Computed values

methyl-functionalized amorphous SiO2 (model of SiOCH) with 2.8 Si-CH3/nm² and 1.4 OH/nm², TiI4 adsorbed, 1.45 nm² periodic slab model
functional: rev-vdW-DF2//r²SCAN+rVV10
remark: not checked against measurements; one patch of a glass that a learned potential made; the slab may have a lower form
adsorption energy of the intact molecule, negative when bound: -0.54 eV

bare TiN(100), HfCl4 adsorbed on a full inhibitor layer of pyridine (bound by pyridine → C5H4N* + ½ H2; 4.5 per nm²), less one molecule per cell,, 1.78 nm² cell
functional: optB88-vdW//r²SCAN+rVV10
remark: not checked against measurements
adsorption energy of the intact molecule, negative when bound: -0.99 eV

amorphous HfO2 surface with an OH density of 6.7 nm⁻², tetrakis(dimethylamido)hafnium adsorbed on a full inhibitor layer of hexamethyldisilazane (bound by SiMe3(NHSiMe3) + H* → SiC3H9* + SiC3H11N; 2.5 per nm²), 1.19 nm² periodic slab model
functional: optB88-vdW//r²SCAN+rVV10
remark: not checked against measurements; one patch of a glass that a learned potential made
adsorption energy of the intact molecule, negative when bound: -1.07 eV

pristine W(110), bis(ethylcyclopentadienyl)ruthenium adsorbed on a full inhibitor layer of butanethiol (bound by BuSH → C4H9* + S* + ½ H2; 2.7 per nm²), 1.48 nm² periodic slab model
functional: optB88-vdW//r²SCAN+rVV10
remark: not checked against measurements
adsorption energy of the intact molecule, negative when bound: -1.12 eV